[r²SCAN] La- and Nb-codoped o-ZrO2 (Pca2₁), La at 6.25% and Nb at 6.25% of the cation sublattice, (001) film at -2% biaxial strain, one quasi-random Zr28La2Nb2O64 cell, uniform polarization reversal through the tetragonal structure (remark: not checked against measurements): polarisation switching barrier = 26.2 meV per formula unit, energy offset of the reversed-polarization state from the starting state, without dopant migration = -6.9 meV per formula unit, Psp (half the switching charge along c) = 55.8 μC/cm²